Simulation summary

orthorhombic InAl₄Sb₅ (Imm2, orthorhombic) | DFT-PBEsol | threshold energy for strong absorption (10 per micrometer) 1.853 eV | R at 589 nm 45.72 % | refractive index at 589 nm 4.746 | 589 nm extinction coefficient 1.399 | refractive index at 193 nm 0.737 | 193 nm extinction coefficient 2.101
hexagonal Ba₂Zn₂SiSn (P6̄m2, hexagonal), (112̄0) surface plane, 9.0 Å film | DFT-r2SCAN | calculated min. direct gap 0.285 eV
cubic TiMnCoGe (F4̄3m, cubic), Ga(Ge), 1 in 8 | DFT-HSE06 (remark: doubtful) | net magnetic moment of the simulation cell (spin only) 0.250 Bohr magnetons | maximum spin magnetic moment on a single atom 0.045 Bohr magnetons
Nb3Au (P4/mmm), (110) surface, 9.5 Å film | DFT-r2SCAN (remark: doubtful) | DOS near E_F (about ±0.2 eV) 0.961 states/eV per atom
triclinic Rh₆Sn₆SbS₅ (P1, triclinic), close pair | DFT-PBEsol | defect–defect interaction energy (negative if attractive) -0.244 eV
tetragonal Sc₂Pt₄ZnSi₃ (P4̄m2, tetragonal), neutral Ptᵢ, 30-atom cell | DFT-r2SCAN | max. displacement of host atoms 1.228 Å
tetragonal Au₂Cu₂Sn (P4/mbm, tetragonal), neutral V(Au), 30-atom cell, from the pure elements | r²SCAN+SOC (remark: doubtful: it includes the strain energy of another functional's geometry) | defect formation enthalpy ΔH_f 0.71 eV
y-yttrium pyrosilicate, Lu(Y), 1 in 8 | DFT-PBEsol (remark: doubtful: the cell isn't fully relaxed) | substitutional energy 0.29 eV
monoclinic In₂Sb₂SeTe₅ (Cm, monoclinic) | DFT (LDA) | DOS near E_F (about ±0.4 eV) 0.221 states/eV per atom
tetragonal SrMnSb₂ (P4/nmm, tetragonal), (101) surface plane, 12.2 Å film | DFT-HSE06 (remark: not the ground state; doubtful: it includes the strain energy of another functional's geometry) | surface formation energy 0.84 J m⁻²
hexagonal BaRh₆Si₄ (P6̄m2, hexagonal), Ga(Si) (9-fold site), 1 in 12 | r²SCAN+SOC | DOS near E_F (about ±0.4 eV) 0.370 states/eV per atom
monoclinic VPt₄Pd₂ (C2/m, monoclinic), neutral vanadium-on-platinum antisite (next to 3 Pd, 8 Pt and 1 V), 28-atom cell | DFT-r2SCAN | average outward breathing displacement of the defect's nearest neighbours -0.048 Å | max. displacement of host atoms 0.097 Å
ZrSnO4 (I-4m2), (100) surface, 9.9 Å film | DFT-r2SCAN | surface formation energy 1.23 J m⁻²
hexagonal Mg₁₄NbBi (P6̄m2, hexagonal), neutral V(Mg) (next to 1 Bi, 10 Mg and 1 Nb), 48-atom cell, from the pure elements | DFT-HSE06 (remark: doubtful: it includes the strain energy of another functional's geometry) | defect formation enthalpy ΔH_f 0.88 eV
monoclinic La₂BiSbO₈ (C2, monoclinic) | SevenNet-0+D3(BJ) (machine-learned potential) | transverse sound velocity v_t of the polycrystalline aggregate 2.683 km s⁻¹ | θ_D from elastic constants 366.5 K
Ni3Cu2Al (P-3m1), (0001) surface, 18.5 Å film | BEEF-vdW | E_vac − E_F 5.07 eV